Computed values

Mn substituting for Al at the Σ5 (310)[001] symmetric tilt grain boundary in θ-CuAl2, segregant areal density 1.1 nm^-2 by DFT-PBEsol (remark: not checked against measurements; may include another fault beside the boundary) → most-stable-site segregation energy, bulk CuAl2 same-site reference, negative when bound -0.33 eV
outward diffusion of O at the Si/Ti-terminated C54-TiSi2(131) surface, axes a < b < c, the most weakly bound atom of an adsorbed layer of 9.5 O atoms/nm² (7 per cell), with the others left on the surface, from its most stable site 2.15 to 4.3 Å deep to that up to 2.15 Å deep by rev-vdW-DF2 (remark: not checked against measurements; a lower route may have been missed; not the effective barrier, as the route passes a lower minimum that would trap the atom) → energy of the saddle point relative to the starting site, without zero-point energy 0.47 eV
rhombohedral MoS2, manganese interstitial (Mn_i) by r2SCAN+rVV10 → nearest-neighbour Mn–S distance, charge state +2 2.41 Å, nearest-neighbour Mn–S distance, charge state +1 2.37 Å, nearest-neighbour Mn–S distance, charge state -1 2.19 Å
amorphous Ga2O3 (a-Ga2O3), O atom (bonded to 3 Ga; 2.75 Å from the defect) at an O vacancy (charge +2; the missing O was bonded to 3 Ga; nearest metals Ga at 1.8 Å, Ga at 2.1 Å, Ga at 2.4 Å, Ga at 2.8 Å and Ga at 3.3 Å) by DFT-r2SCAN (remark: such values missed their lab check; a learned potential made the glass; the structure isn't a minimum in HSE06; includes a lasting rearrangement of the glass) → ¹⁷O QCC (C_Q) 5.69 MHz, EFG tensor asymmetry 0.29
amorphous Ga-Zn-O with Ga:Zn = 1:2, metal with the most spin at an O vacancy holding one H (charge 0; with one electron trapped on metals) by LAK on r2SCAN geometries (remark: not checked against measurements; a learned potential made the glass; the isotropic part lacks core polarization; such forms are almost never the stable ones; some sites may ionize in a larger cell; some sites aren't minima in HSE06) → mean isotropic ⁶⁷Zn HFC over 8 sites where that is Zn 455 MHz, minimum Fermi contact coupling A_iso of ⁶⁷Zn over the 8 sites where that is Zn 285 MHz, A_iso for ⁶⁷Zn (max, 8 Zn sites) 720 MHz, variation (1σ) of the isotropic hyperfine coupling constant of the ⁶⁷Zn nucleus over 8 sites where that metal is Zn 178 MHz
amorphous Si3N4 with 4.3 NH2 and 4.3 NH per nm², etch step (*N)2(*NH)SiF + HF(g) + H2O(g) → (*N)2SiF2 + *NH2 + H2O(g) (HF breaking the Si-N back bond (to *NH), with H2O as the proton's relay), at the Si that starts bonded to F at 1.61, N at 1.70, N at 1.78 and N at 1.82 Å, whose 1.70 Å bond breaks, 1.16 nm² cell by HSE06-D3(BJ)//r2SCAN+rVV10 (remark: its edge-sharing tetrahedra may be unusually reactive; one patch of a glass that a learned potential made; one site of one small amorphous model; the surface is metastable, as it has a lower form) → calculated band gap Eg of the thin slab after reaction (surface states included, any gas-phase product removed) 4.62 eV, highest occupied orbital energy ε_HOMO of the slab relative to E_vac (post-step, any volatile product removed) -5.87 eV, lowest unoccupied eigenvalue of the reacted slab, referenced to the vacuum level, with no gas-phase products present -1.25 eV
interstitial O near the interface of amorphous SiO2 on amorphous InGaZnO4 (model 2), distance to interface 2 = 5.2 Å, in a-InGaZnO4, CN(O) = 1 at q = +2, CN(Si) = 1 and CN(Zn) = 2 at q = -2 by HISS (remark: one site in one model; shallow levels aren't counted; the defect moves or rebonds away from this site; its depth differs with its charge) → stable charge state at the VBM of amorphous InGaZnO4 2 e, stable charge state with the Fermi level at the conduction band minimum of a-InGaZnO4 -2 e
Al_3 adsorbed on TMS-functionalized α-cristobalite SiO2(101) (2.4 O-TMS and 2.4 OH groups per nm²), lowest-energy structure found, unreacted with the surface by rev-vdW-DF2 (remark: the same calculation in r2SCAN+rVV10 missed its lab check; may include a change of the surface itself; an atom lies within the surface; rests on an intact structure that is metastable against reacting with the surface) → energy per metal atom referenced to the bulk phase of the metal 1.88 eV, binding energy per atom relative to free atoms (positive = bound) 1.47 eV